diamond cubic Si, Cᵢ–Sb_{Si} pair, charge 0, spin 1/2, about Cs symmetry, nucleus: Si with 4 Si at 2.33 to 2.36 Å, 3.71 Å from the atom with the most spin, mean of 2 alike; DD-PBE0 on HSE06 geometries; net unpaired spin inside the atomic Voronoi polyhedron 0.028 electrons